First-principles data

monoclinic CoCu (space group P2/m), (001) facet, thickness t = 6.1 Å | DFT (PBEsol) | magnetic moment per atom: 0.84 μ_B/atom
triclinic CuLiO$_{4}$P (space group P-1) | HSE03 (remark: doubtful) | calculated largest energy gap near the Fermi level: 2.678 eV
cubic Ag$_{4}$Br$_{3}$Cl (space group Pm-3m) | B3LYP (remark: doubtful: it includes the strain energy of another functional's geometry) | mixing enthalpy with respect to Fm-3m AgCl and Fm-3m AgBr: 3.323 meV atom⁻¹
rutile-type O$_{2}$Zr, (001) facet, thickness t = 4.8 Å | DFT (PBE) (remark: doubtful: it includes the strain energy of another functional's geometry) | surface energy per unit area: 2.05 J/m² [expt.: O2Zr (amorphous): mean surface energy 0.5 J/m² (surface in air, drop solution calorimetry)]
V2MnFe (space group P4/mmm), neutral Fe-on-Mn antisite, 32-atom cell | DFT (PBE) | DOS within ~0.4 eV of E$_{F}$: 0.957 states/eV per atom | spin polarization around the Fermi energy: 36.49 % | net spin magnetisation per cell: 6.292 μB | maximum local spin moment: 1.039 μB
beta-Si3N4 (space group P63/m), C substituting for N (site 2 of 2), 1 in 24 | HSE06@PBE | calculated largest energy gap near the Fermi level: 2.752 eV | calculated energy gap between occupied and unoccupied states: 2.325 eV | net spin magnetisation per cell: 1 μB | maximum local spin moment: 0.226 μB [expt.: undoped Si3N4 (amorphous): band gap 5.0 eV (approximate value)]
orthorhombic AlAsIn$_{2}$Sb$_{2}$ (space group Imm2), (010) facet, thickness t = 6.6 Å | DFT (PBEsol) | CBM depth below vacuum: 4.60 eV
rhombohedral HgMgSeTe (space group R3m), (11-20) facet, thickness t = 6.7 Å | r2SCAN meta-GGA | calculated minimum direct band gap: 1.722 eV